HSE06 on r2SCAN geometries run on low-density non-crystalline InGaZnO₄ (mass density 5.24 g/cm³), O atom (bonded to 1 In and 2 Ga; 2.84 Å from the defect) at interstitial H (charge -1; as H on metal; nearest metals Ga at 1.6 Å, Ga at 2.5 Å, In at 2.7 Å, Ga at 3.2 Å and Ga at 3.8 Å) (remark: such values missed their lab check; a learned potential made the glass; usually not the lowest form at this charge) finished: ¹⁷O quadrupolar coupling constant C_Q = 5.40 MHz